HSE06 predicts that CuAlSi2P4 in I-4, #82 has a least vertical distance from the electrons' band to the next, near its edge, in HSE06, up to 5 eV of 0.12 eV. HSE06 predicts that PtSiS in P213 has a least vertical distance from the electrons' band to the next, near its edge, in HSE06, up to 5 eV of 0.12 eV and a limited density-of-states mass of the electrons in HSE06 of 6.17 mₑ. HSE06 gives α-GeSe in Pnma a least vertical distance from the electrons' band to the next, near its edge, in HSE06, up to 5 eV of 0.02 eV and a limited density-of-states mass of the electrons in HSE06 of 0.63 mₑ. HSE06 gives InSiPS in P63mc a least vertical distance from the electrons' band to the next, near its edge, in HSE06, up to 5 eV of 0.00 eV and a limited density-of-states mass of the electrons in HSE06 of 2.31 mₑ. HSE06 gives MgCdZn2Te4 in I-42m, #121 (carriers: both) a least vertical distance from the electrons' band to the next, near its edge, in HSE06, up to 5 eV of 0.96 eV, a hole mass in HSE06, in the lightest direction of 0.58 mₑ, a hole mass in HSE06, in the heaviest direction of 0.60 mₑ, an assured density-of-states mass of the holes in HSE06 of 0.60 mₑ, a complexity factor of the holes in HSE06 of 1.0 and an assured complexity factor of the holes in HSE06 of 1.0. HSE06 gives PbSe3 in P-42_1m, #113 a least vertical distance from the electrons' band to the next, near its edge, in HSE06, up to 5 eV of 1.63 eV. HSE06 gives AlGeSi2Te in R-3m, #166 a least vertical distance from the electrons' band to the next, near its edge, in HSE06, up to 5 eV of 0.02 eV. HSE06 gives lead chloride iodide (PbICl) in Pnma, #62 (carriers: electrons) a least vertical distance from the electrons' band to the next, near its edge, in HSE06, up to 5 eV of 0.00 eV and a limited density-of-states mass of the electrons in HSE06 of 1.78 mₑ.